Crystal	Case	Theory	Remark	Activation barrier (from the adsorbed state) [eV]	Transition-state energy (relative to the separated reactants) [eV]
Cl/NH-terminated β-Si3N4(0001) (6.0 Cl nm⁻², 6.0 NH nm⁻²)	reaction N-H* + HfCp(NMe2)3 → N-Hf(C5H5)(NMe2)2* + HNMe2 (HfCp(NMe2)3 = (cyclopentadienyl)tris(dimethylamido)hafnium), 1.50 nm² cell	r2SCAN+rVV10	this method missed its lab check on barriers; a higher saddle may lie on the way; an unconfirmed saddle	3.37	2.74